{"formula": "bare TiN(100) surface versus an amorphous SiO2 surface with 4.1 OH per nm²", "case": "initial uptake of MoOCl4 after the inhibitor ethanol (100 Pa; a full layer wherever it stays), precursor partial pressure 10 Pa", "xc": "transition-state theory on rev-vdW-DF2//r2SCAN+rVV10 (no better than guessing on published processes)", "remark": "this method missed its lab check on sticking probabilities; first steps on ideal surfaces, not a film's selectivity; one patch of a glass that a learned potential made; the limits are for a further step that takes 1 s or no time; the slab has a lower form; this approach missed its lab check on selectivity; uptake on TiN(100) is rough", "lower bound on log₁₀(r_TiN(100)/r_SiO2) at 250 °C": -6.4, "lower bound on log₁₀(r_TiN(100)/r_SiO2) at 400 °C": -8.0, "upper-bound log10 uptake-rate ratio TiN(100)/SiO2 at 250 °C": 0.1, "upper-bound log10 uptake-rate ratio TiN(100)/SiO2 at 400 °C": -0.1}